monoclinic BaHfO₆PbZr in Cm, #8 was studied in SevenNet-l3i5 (machine-learned potential) (remark: doubtful: the cell and its end members may not have kept one structure), where its energy of mixing from BaPbHf2O6 and BaPbZr2O6 in the Imm2 structure equals -0.382 meV/atom.